Simulation summary

r2SCAN meta-GGA predicts that Th2IrAs2 (P63/mmc, hexagonal) has a quadrupole coupling size (Ir) of 653 MHz and a highest NQR line (Ir) of 326 MHz.
r²SCAN + SOC predicts that electrons in Sr6Bi2O11 (P1) has a Seebeck coefficient at 900 K (doping 1e+18 per cm³) of -575 μV/K, a Seebeck coefficient at 900 K (doping 1e+19 per cm³) of -378 μV/K, a Seebeck coefficient at 900 K (doping 1e+20 per cm³) of -191 μV/K and a Seebeck coefficient at 900 K (doping 1e+21 per cm³) of -43 μV/K.
r2SCAN meta-GGA gives the 193Ir Mössbauer spectrum of Ca2IrPd3Ge4 (P-4m2, tetragonal) a quadrupole splitting (Ir) of -0.09 mm/s, a field gradient Vzz (Ir) of -0.57 ×10²¹ V/m² and a field gradient's asymmetry (Ir) of 0.00.
r²SCAN+U gives Fe3(AsO4)2(O2)4 (P-1, triclinic) a nearest neighbours (O–O) of 1.24 Å, a nearest neighbours (As–O) of 1.67 Å and a nearest neighbours (Fe–O) of 1.90 Å.
r2SCAN meta-GGA predicts that Ti5MnFe4 (P4/mmm) has a Curie Weiss temperature of 556 K.
r²SCAN with HSE06 band edges predicts that Al on Ti's site in BaTiO3 (Amm2) (remark: further charges may be stable; By its imaginary polar vibration the perfect crystal would distort at 0 K, and these numbers are for the undistorted form) has a transition level above valence band (+1/-1) of 0.83 eV and a transition level below conduction band (+1/-1) of 2.92 eV.
r²SCAN + SOC gives Mn5Co (C2/m, monoclinic) an orbital moments (spins along [0.01 0 1], Co) of 0.055 μB.
r²SCAN with HSE06 band edges gives Al_Ge in orthorhombic magnesium germanium nitride (Pna21, orthorhombic) (growth conditions giving the lowest defect formation energy) (remark: further charges may be stable) a formation energy with Fermi level in mid gap of 0.72 eV.
r2SCAN meta-GGA predicts that AgAsO4 (C2/c, monoclinic) has an electron polaron mass of 6.6 m_e and a hole polaron mass of 7.2 m_e.
r²SCAN + SOC predicts that Ni4Pd2Pt3 (C2/m) has a magnetic anisotropy constant of 3.15 MJ/m³, a magnetic anisotropy energy of 0.59 meV per magnetic atom, a magnetic anisotropy field of 16 T, a magnetic hardness parameter of 3.91 and a bound on the energy product of 52 kJ/m³.
r2SCAN meta-GGA predicts that the 197Au Mössbauer spectrum of PdAuGa2 (P21/m, monoclinic) has a quadrupole splitting (Au) of -0.74 mm/s, a field gradient Vzz (Au) of -6.41 ×10²¹ V/m² and a field gradient's asymmetry (Au) of 0.76.
r²SCAN+rVV10 predicts that the La2Si2O7(001)/PrAlO3(10-11) interface has a work of separation of 2.06 J/m² and an interface dipole of 1.78 eV.